DFT results

## Nb2VB4 (space group Immm)
DFT-r2SCAN results
reflectivity for light of wavelength 450 nm: 49 %
reflectivity for light of wavelength 550 nm: 51 %
reflectivity for light of wavelength 633 nm: 50 %
reflectivity for light of wavelength 650 nm: 50 %

## HfGe2 (space group Fddd)
DFT-r2SCAN results
reflectivity for light of wavelength 450 nm: 56 %
reflectivity for light of wavelength 550 nm: 54 %
reflectivity for light of wavelength 633 nm: 56 %
reflectivity for light of wavelength 650 nm: 56 %